Compound & Case & Functional & Remark & Result \\
\hline
rutile-phase TiO2 containing 2 Ga and 2 Ta in place of Ti atoms per 8 formula units & lowest-energy arrangement identified, zero stress, space group Cm (No. 8) & HSE06 on r²SCAN+rVV10 geometries & not checked against measurements & computed VBM–CBM gap 3.71 eV \\
rock salt AlN with Sc on 4.17% of the cation sites & stress-free, one quasi-random Al46Sc2N48 cell & HSE06 on r²SCAN+rVV10 geometries & this method missed its lab check & computed VBM–CBM gap (counting any defect levels) 4.96 eV \\
1L-Ga2Se3 (α-In2Se3 type) & εxx = εyy = -2%, geometry optimized from a polar structure, bottom metal CN = 4, top metal CN = 6 & HSE06 on r²SCAN+rVV10 geometries & not checked against measurements & computed VBM–CBM gap 1.83 eV \\
180-degree domain wall lying in (100) in ferroelectric Pca21 HfO2 & with the tetragonal pattern kept and the polar layers in register & r²SCAN+rVV10 & not checked against measurements & computed VBM–CBM gap (of a single domain, on the supercell's k-mesh) 4.97 eV; computed VBM–CBM gap (with the walls, on the supercell's k-mesh) 4.82 eV; upward shift of the valence band top from its single-domain position 0.06 eV; conduction band edge relative to a single domain's -0.10 eV \\
4-layer MoSe2 with AbA BcB CbC AcA stacking & sites labeled bottom to top, uppercase for anions and lowercase for cations & DFT-LDA & not checked against measurements & computed VBM–CBM gap 0.85 eV \\
wurtzite Zn0.67Mg0.33O with Li on 8.33% of the cation sites and compensating vacancies on 4.17% of the O sites & stress-free, one quasi-random Zn28Mg16Li4O46 cell & DFT (PBEsol) & the same calculation in HSE06 missed its lab check & computed VBM–CBM gap (counting any defect levels) 1.52 eV \\
w-AlN:Y with Y at 16.7% of cation sites & (0001) thin film under -2% biaxial strain, one quasirandom Al40Y8N48 supercell & HSE06 on r²SCAN+rVV10 geometries & this method missed its lab check & computed VBM–CBM gap (counting any defect levels) 4.70 eV \\
wz-AlN:Zn,Zr with 16.7% Zn and 16.7% Zr as percentages of all cation sites & (0001) thin film under -1% biaxial strain, one quasirandom Al32Zn8Zr8N48 supercell & r²SCAN+rVV10 & the same calculation in HSE06 missed its lab check & computed VBM–CBM gap (counting any defect levels) 2.14 eV \\
wz-GaN:Mg,Zr with 8.33% Mg and 8.33% Zr as percentages of all cation sites & zero pressure, one Ga40Mg4Zr4N48 SQS & HSE06 hybrid DFT & this method missed its lab check & computed VBM–CBM gap (counting any defect levels) 3.11 eV \\
charge-compensated Al/Ge co-doped polar orthorhombic Hf0.5Zr0.5O2 (Pca2_1) with Al on 6.25% and Ge on 3.12% of cation sites and vacancies on 1.56% of O sites & zero external stress, single Zr15Hf14Al2GeO63 SQS cell, lowest-lying free (unconstrained) switching path found, 32-f.u. cell & HSE06 on r²SCAN+rVV10 geometries & - & computed VBM–CBM gap (at the transition state) 5.15 eV \\
Y-doped rocksalt Al0.83Sc0.17N with 4.17% of the cation sites substituted & zero pressure, one Al38Sc8Y2N48 SQS & r²SCAN+rVV10 & the same calculation in HSE06 missed its lab check & computed VBM–CBM gap (counting any defect levels) 2.14 eV \\
polar orthorhombic HfO2 with Si substituting for 3.12% of the cations & zero external stress, single Hf31SiO64 SQS cell, lowest-lying free (unconstrained) switching path found, 32-f.u. cell & HSE06 on r²SCAN+rVV10 geometries & - & computed VBM–CBM gap (at the transition state) 6.37 eV \\
wurtzite GaN with B on 4.17% of the cation sites & (0001) film at -1% biaxial strain, one quasi-random Ga46B2N48 cell & r2SCAN meta-GGA & the same calculation in HSE06 missed its lab check & computed VBM–CBM gap (counting any defect levels) 2.51 eV \\
polar orthorhombic (Pca21) Hf0.5Zr0.5O2 with Sc on 6.25% of the cation sites and compensating vacancies on 1.56% of the O sites & clamped to the polar phase's (111) plane at -1% biaxial strain, in its own lowest orientation, one quasi-random Hf15Zr15Sc2O63 cell & DFT (PBEsol) & not checked against measurements & computed VBM–CBM gap (counting any defect levels) 3.48 eV \\
TiO2 in its rutile form & (110) film strained 50% of the way to the lattice of MoO2, space group Imma & DD-PBE0 on r²SCAN+rVV10 geometries & not checked against measurements & computed VBM–CBM gap 3.18 eV \\
polar orthorhombic ZrO2 with Ce substituting for 6.25% of the cations & +1% biaxially strained (001) film, disorder represented by a single Zr30Ce2O64 SQS, concerted polarization flip via Pbcm as the oxygens pass between cations from one side of their plane to the other & HSE06 on r²SCAN+rVV10 geometries & - & computed VBM–CBM gap (at the transition state) 3.85 eV \\
Hf0.75Zr0.25O2, polar orthorhombic Pca21 structure, O sublattice 6.25% vacant with no charge compensation & zero pressure, one Hf24Zr8O60 SQS & HSE06 hybrid DFT & not checked against measurements & computed VBM–CBM gap (counting any defect levels) 1.51 eV \\
w-AlN:In with In at 33.3% of cation sites & (0001) thin film under +1% biaxial strain, one quasirandom Al32In16N48 supercell & HSE06 on r²SCAN+rVV10 geometries & this method missed its lab check & computed VBM–CBM gap (counting any defect levels) 3.16 eV \\
w-AlN:Sc with Sc at 8.33% of cation sites & zero pressure, one Al44Sc4N48 SQS & r2SCAN meta-GGA & the same calculation in HSE06 missed its lab check & computed VBM–CBM gap (counting any defect levels) 4.69 eV \\
180-degree domain wall lying in (100) in ferroelectric Pca21 ZrO2 & with the tetragonal pattern reversed and the polar layers in register, strained across the polar axis by -1.5% along a and 0% along b & HSE06 on r²SCAN+rVV10 geometries & not checked against measurements & computed VBM–CBM gap (of a single domain, on the supercell's k-mesh) 5.55 eV; computed VBM–CBM gap (with the walls, on the supercell's k-mesh) 5.31 eV; upward shift of the valence band top from its single-domain position 0.13 eV; conduction band edge relative to a single domain's -0.10 eV \\
layered hexagonal (held flat) ZnO with Mg on 33.3% of the cation sites & clamped to the wurtzite phase's (0001) plane at 0% biaxial strain, one quasi-random Zn32Mg16O48 cell & HSE06 on r²SCAN+rVV10 geometries & this method missed its lab check & computed VBM–CBM gap (counting any defect levels) 3.76 eV \\
polar o-HfO2 with 3.12% of the cations replaced by Sr and 1.56% of the O sites left vacant as compensation & (111) thin film under 0% biaxial strain, one quasirandom Hf31SrO63 supercell & r²SCAN+rVV10 & not checked against measurements & computed VBM–CBM gap (counting any defect levels) 4.16 eV \\
w-ZnO:Mg with Mg at 66.7% of cation sites & (0001) thin film under -3% biaxial strain, one quasirandom Mg32Zn16O48 supercell & HSE06 on r²SCAN+rVV10 geometries & this method missed its lab check & computed VBM–CBM gap (counting any defect levels) 4.19 eV \\
tellurium-doped ZrO2, antipolar orthorhombic phase (Pbca), dopant concentration 12.5% of cation sites & zero pressure, one Zr28Te4O64 SQS & HSE06 on r²SCAN+rVV10 geometries & not checked against measurements & computed VBM–CBM gap (counting any defect levels) 3.98 eV \\